* bare Ru(0001) versus amorphous SiO2 with 4.1 OH per nm², initial uptake of (1,3-cyclohexadiene)(p-cymene)ruthenium after the inhibitor acetylacetone (enol) (100 Pa; a full layer wherever it stays), precursor at 10 Pa: transition-state theory on rev-vdW-DF2//r2SCAN+rVV10 (no better than guessing on published processes) (remark: this method missed its lab check on sticking probabilities; first steps on ideal surfaces, not a film's selectivity; one patch of a glass that a learned potential made; the limits are for a further step that takes 1 s or no time; the slab has a lower form; this approach missed its lab check on selectivity; uptake on Ru(0001) is rough; uptake on SiO2 may be too low) lower bound on the orders of magnitude by which uptake is faster on Ru(0001) than on SiO2 at 150 °C -15.4, lower bound on the orders of magnitude by which uptake is faster on Ru(0001) than on SiO2 at 250 °C -12.4, lower bound on the orders of magnitude by which uptake is faster on Ru(0001) than on SiO2 at 350 °C -10.3, upper bound of log_10(r_Ru(0001)/r_SiO2), r = uptake rate, at 150 °C -8.6, upper bound of log_10(r_Ru(0001)/r_SiO2), r = uptake rate, at 250 °C -4.4, upper bound of log_10(r_Ru(0001)/r_SiO2), r = uptake rate, at 350 °C -2.3